Simulation summary

Calculations on a neutral vacancy on the O sublattice (next to 2 Ir and 1 Ru) in Ir3O8Ru (R-3) (24-atom supercell) with PBEsol+DMFT yield a largest lasting moment of a d shell in the paramagnet of 0.401 μB and a largest instantaneous moment of a d shell of 1.528 μB.
With PBEsol+DMFT, we obtain for a F-on-O substitution (site 1 of 4) in HfMgO7Ti2 (C2) (on 1 of 21 sublattice sites) a largest lasting moment of a d shell in the paramagnet of 0.902 μB and a largest instantaneous moment of a d shell of 1.355 μB.
Calculations on a neutral vacancy on the Ni sublattice in Fe2NNiZn (P4/mmm) (30-atom supercell) with PBEsol+DMFT yield a largest lasting moment of a d shell in the paramagnet of 1.714 μB and a largest instantaneous moment of a d shell of 2.288 μB.
With PBEsol+DMFT, we obtain for a neutral vacancy on the O sublattice (next to 5 Mg and 1 V) in CaMg6O8V (P4/mmm) (32-atom supercell) a largest lasting moment of a d shell in the paramagnet of 2.960 μB and a largest instantaneous moment of a d shell of 3.059 μB.
Calculations on a CrRh4(110) slab (I4/m) (8.4 Å slab) with PBEsol+DMFT yield a largest lasting moment of a d shell in the paramagnet of 1.554 μB, a largest instantaneous moment of a d shell of 2.622 μB and a mass enhancement of the quasiparticles of 1.748.
With PBEsol+DMFT, we obtain for NbO (Pm-3m) a largest lasting moment of a d shell in the paramagnet of 0.071 μB and a largest instantaneous moment of a d shell of 1.579 μB.
With PBEsol+DMFT, we obtain for a Zn-on-Pd substitution (site 2 of 3) in Pd4Zr3 (R-3) (on 1 of 16 sublattice sites) a largest lasting moment of a d shell in the paramagnet of 0.020 μB and a largest instantaneous moment of a d shell of 0.819 μB.
With PBEsol+DMFT, we obtain for CrFe2Pt9 (P4/mmm) (remark: not the ground state) a largest lasting moment of a d shell in the paramagnet of 3.636 μB and a largest instantaneous moment of a d shell of 3.857 μB.
Calculations on an AlAuTi(11-20) slab (P63/mmc) (6.6 Å slab) with PBEsol+DMFT yield a largest lasting moment of a d shell in the paramagnet of 0.501 μB, a largest instantaneous moment of a d shell of 1.735 μB and a mass enhancement of the quasiparticles of 1.375.
With PBEsol+DMFT, we obtain for CaFe4Sb12 skutterudite a largest lasting moment of a d shell in the paramagnet of 0.624 μB and a largest instantaneous moment of a d shell of 1.735 μB.
Calculations on PtV2 (Fmmm) with PBEsol+DMFT yield a largest lasting moment of a d shell in the paramagnet of 0.349 μB, a largest instantaneous moment of a d shell of 1.933 μB and a mass enhancement of the quasiparticles of 1.363.
Calculations on Al4CoCuNi2 (P4mm) with PBEsol+DMFT yield a largest lasting moment of a d shell in the paramagnet of 0.278 μB and a largest instantaneous moment of a d shell of 1.326 μB.
With PBEsol+DMFT, we obtain for an Al-on-vanadium substitution in O6Ta2V (P42/mnm) (on 1 of 4 sublattice sites) (remark: not the ground state) a largest lasting moment of a d shell in the paramagnet of 2.886 μB and a largest instantaneous moment of a d shell of 2.993 μB.
With PBEsol+DMFT, we obtain for CoRh (P-3m1) a largest lasting moment of a d shell in the paramagnet of 0.871 μB, a largest instantaneous moment of a d shell of 1.671 μB and a mass enhancement of the quasiparticles of 2.031.
Calculations on a Fe-on-Ni substitution in BNbNi (P-62m) (on 1 of 9 sublattice sites) with PBEsol+DMFT yield a largest lasting moment of a d shell in the paramagnet of 0.812 μB and a largest instantaneous moment of a d shell of 1.892 μB.
Calculations on a neutral O vacancy (site 1 of 4) in Ba2Ti5O9 (P4/mmm) (32-atom cell) with PBEsol+DMFT yield a largest lasting moment of a d shell in the paramagnet of 0.320 μB and a largest instantaneous moment of a d shell of 1.494 μB.
Calculations on MgNi2Zr (Amm2) with PBEsol+DMFT yield a largest lasting moment of a d shell in the paramagnet of 0.042 μB, a largest instantaneous moment of a d shell of 0.983 μB and a mass enhancement of the quasiparticles of 1.131.
Calculations on Co3Se4O10Cl2 (C2/m) with PBEsol+DMFT yield a largest lasting moment of a d shell in the paramagnet of 2.878 μB and a largest instantaneous moment of a d shell of 2.902 μB.
Calculations on CoGa2Mn (P4/mmm) with PBEsol+DMFT yield a largest lasting moment of a d shell in the paramagnet of 2.387 μB and a largest instantaneous moment of a d shell of 2.862 μB.
Calculations on a Sn-on-In substitution in CoInNi2Sb (P-6m2) (on 1 of 6 sublattice sites) with PBEsol+DMFT yield a largest lasting moment of a d shell in the paramagnet of 0.218 μB and a largest instantaneous moment of a d shell of 1.338 μB.
With PBEsol+DMFT, we obtain for a neutral vacancy on the Cr sublattice in CrKO2 (P63/mmc) (32-atom supercell) (remark: not the ground state) a largest lasting moment of a d shell in the paramagnet of 2.945 μB and a largest instantaneous moment of a d shell of 3.086 μB.
Calculations on a neutral vacancy on the Zr sublattice in Fe3NiZr2 (P63/mmc) (36-atom supercell) with PBEsol+DMFT yield a largest lasting moment of a d shell in the paramagnet of 0.988 μB and a largest instantaneous moment of a d shell of 2.015 μB.
With PBEsol+DMFT, we obtain for a (100) film of Co3Si (~8 Å thick, outermost Co replaced by Fe) (remark: doubtful: the cells may differ in a second way, such as a distortion that only some of them made, so their differences needn't come from the stated change) a largest lasting moment of a d shell in the paramagnet of 2.207 μB.
Calculations on a neutral vacancy on the Ba sublattice in Ba2LaO6Ru (P-1) (30-atom supercell) with PBEsol+DMFT (remark: not the ground state) yield a largest lasting moment of a d shell in the paramagnet of 2.234 μB and a largest instantaneous moment of a d shell of 2.587 μB.